Within r2SCAN on HSE06 geometries, the Sc-O pair (Sc(Si)–O(i)) in 4H-CSi (4H, k site of the Si sublattice, charge state 0 with S = 1/2, near-Cs symmetry) is found to have a total spin population on the C atoms of 0.80 electrons, a total spin population on the O atoms of 0.08 electrons, a total spin population on the Sc atoms of 0.07 electrons and a total spin population on the Si atoms of 0.05 electrons.